r2SCAN meta-GGA predicts that a Mn3FeSi4(11-23) slab [R3] has an E_surf of 1.90 J m-2.
the study of a defect (r2SCAN, against HSE06's band edges) gives interstitial O in rhombohedral BiAlO3 [R3c] a defect formation energy (DFE) with EF at the center of the band gap, under defect-favoring growth conditions of 3.30 eV and an interstitial formation energy at mid-gap (elemental reference) of 2.20 eV.
r2SCAN meta-GGA gives Rb2GeTeO6 [R3] a bulk modulus K of 69 GPa.
r2SCAN meta-GGA gives a MnFe3Si4(02-21) slab [R3] an E_surf of 2.05 J m-2.
GGA-PBEsol gives a LiCu2Sn(10-11) slab [P6_3/mmc] an E_surf of 1.17 J m-2.
r2SCAN meta-GGA gives NaCaLaRuO6 [Pc] a largest local moment of 1.06 μB, a saturation magnetization of 0.18 T, an abs(P(EF)) of 100 % and an energy of the lowest non-ferromagnetic order relative to the ferromagnetic state of 5 meV per magnetic atom.
r2SCAN meta-GGA gives Sr6Si2O [P2_1/c] a ΔHf of -0.91 eV atom⁻¹.
r2SCAN meta-GGA gives LaTa7O19 [P-6c2] a self-trapped electron level depth of 0.68 eV and a self-trapping energy EST for electrons of 0.21 eV.
vdW-DF-cx gives Nb2PdTe6 [C2/m] a density ρ of 7.68 g/cc, an energy above the lowest-energy combination of other phases of 32 meV/atom and a D(EF) of 0.43 per eV per atom.
the study of doping limits (r2SCAN+rVV10, against HSE06's band edges) gives MgCd2S3 [Cmc2_1] an E_pin(p-type) − E_VBM of 0.13 eV and a depth of the n-type pinning level below the bottom of the conduction band of -0.43 eV.
r2SCAN+rVV10 predicts that ZnBeSi2N4 [Pc] has a magnetic moment of 0.00 μB per atom.
r2SCAN+U gives β-CrPO4 [Cmcm] a ΔHf of -2.47 eV atom⁻¹.
r2SCAN meta-GGA gives the (10-11) surface of Sc3Ni2In3 [P-62m] (no spin) an E_surf of 1.36 J m-2.
r2SCAN meta-GGA predicts that a spinel CdAl2O4(100) slab has an E_surf of 1.45 J m-2.
r2SCAN meta-GGA predicts that the (131) surface of La3VO6 [Cmc21] has an E_surf of 0.91 J m-2.
r2SCAN meta-GGA gives Ti2MoGe2 [P4/mbm] a magnetic moment of 0.00 μB per atom.
RPBE predicts that a Pd13Ge2(-211) slab [P-1] has a work function of 4.77 eV.
HSE06 hybrid DFT gives Pb3GeTe4 [P4/mmm] a calculated minimum direct band gap of 0.90 eV and a calculated band gap including spin-orbit coupling of 0.08 eV.
the study of a defect (r2SCAN, against HSE06's band edges) gives fluorine at an interstitial site in yttrium gallium garnet (Y3Ga5O12) a defect formation energy (DFE) with EF at the center of the band gap, under defect-favoring growth conditions of 2.83 eV and a mid-gap formation enthalpy ΔHf of the F interstitial (Δμ_F = 0 relative to the element) of -0.33 eV.
a search for hops corrected in HSE06 (with a learned potential, which alone relaxed some or all structures) gives Ruddlesden–Popper Ba3Zr2O7 (ion: O, by: vacancy, directions: 1) (remark: here with no correction for the supercell's size) a V_O hopping barrier E_mig for the easiest percolating pathway at the HSE06 level of 0.68 eV.
r2SCAN meta-GGA predicts that a neutral vacant tin site in NiAuSn2 [P-3m1] (Sn-rich) has a ΔEf of 1.88 eV.
r2SCAN meta-GGA predicts that Ti2Pd5Ag4Pb [P4/mmm] has a density ρ of 10.55 g/cc, an energy above the lowest-energy combination of other phases of 139 meV/atom, an atomisation energy per atom of 3.93 eV atom⁻¹ and a D(EF) of 0.49 per eV per atom.
r2SCAN+rVV10 predicts that Sm2In3Sn3 [Pmmm] has a mean atomic volume of 25.4 A^3/atom.
r2SCAN meta-GGA gives Fe48Sn15As [Fmm2] a density ρ of 8.36 g/cc, an energy above the lowest-energy combination of other phases of 69 meV/atom, an atomisation energy per atom of 4.25 eV atom⁻¹ and a D(EF) of 0.56 per eV per atom.